Computed values

At the AM05 level, A-type Y<sub>2</sub>O<sub>3</sub> in P-3m1 (remark: doubtful: it includes the strain energy of another functional's geometry) shows a formation energy of -3.5 eV/atom. In the lab, Y2O3 (C) shows a formation enthalpy of -1905.3 kJ/mol (298 K).
According to r²SCAN, 4H-SiC in P6<sub>3</sub>mc (started as P63mc) has a formation energy of -0.4 eV/atom. Experiment gives SiC (P63mc) a formation enthalpy of -66.6 kJ/mol, or -0.345 eV/atom (4H).
At the PET-MAD-S 1.6 (machine-learned potential) level, AlBN<sub>2</sub> in R3 (remark: doubtful: it includes the strain energy of another functional's geometry) shows a formation energy of -1.1 eV/atom.
According to r²SCAN, Mo<sub>3</sub>WSe<sub>3</sub>Te<sub>5</sub> in Pm (remark: doubtful: it includes the strain energy of another functional's geometry) has a formation energy of -0.3 eV/atom.
At the GGA-PBEsol level, CoCdF<sub>4</sub> in Cmmm (spins ferromagnetic) shows a formation energy of -1.9 eV/atom.
According to rev-vdW-DF2, AgMoP2Se6 in C2 has a formation energy of -0.1 eV/atom.
At the GGA-PBEsol level, MoMn in P4/mmm shows a formation energy of 0.1 eV/atom.
According to optB88-vdW, C54 TiGe2 in Fddd has a formation energy of -0.3 eV/atom.